DFT results

r²SCAN gives rhombohedral LaPd4Cu2Al (R-3m, #166) an ωp of 4.68 eV, an RMS Fermi velocity of 5.80 ×10⁵ m/s, a product of electrical resistivity ρ and carrier mean free path λ of 14.2 ×10⁻¹⁶ Ω m², a plasma frequency along the direction where it is lowest of 4.65 eV, a ħω_p (max) of 4.74 eV and a product of resistivity and electron mean free path along the most favourable axis of 13.9 ×10⁻¹⁶ Ω m².

r²SCAN predicts that tetragonal Ba3MgIn2 (P4/mmm, #123) has a principal component of the electric field gradient at the magnesium site of 0.25 ×10²¹ V/m², an asymmetry parameter η of the Mg EFG tensor of 0.00, a size of the Mg NMR quadrupolar coupling CQ of 1.20 MHz, a highest nuclear quadrupole resonance frequency of magnesium of 0.360 MHz, a principal component of the electric field gradient at the indium site of -2.05 ×10²¹ V/m² and an asymmetry parameter η of the In EFG tensor of 0.00.

r²SCAN predicts that trigonal Ti10GeSb6 (P-31m, #162) has an ωp of 1.91 eV, an RMS Fermi velocity of 1.88 ×10⁵ m/s, a product of electrical resistivity ρ and carrier mean free path λ of 29.3 ×10⁻¹⁶ Ω m², a plasma frequency along the direction where it is lowest of 1.72 eV, a ħω_p (max) of 2.23 eV and a product of resistivity and electron mean free path along the most favourable axis of 23.5 ×10⁻¹⁶ Ω m².

r²SCAN+rVV10 gives monoclinic Pb8O5(PO4)2 (C2/m, #12) an in-plane electron mass of 0.40 m_e, a m*_DOS (electrons) of 0.37 m_e, a NC (300 K) of 5.6e+18 cm⁻³, an energy distance from the lowest conduction band to the next of 0.51 eV, an effective mass of holes of 3.4 m_e and an in-plane effective mass of holes of 2.3 m_e.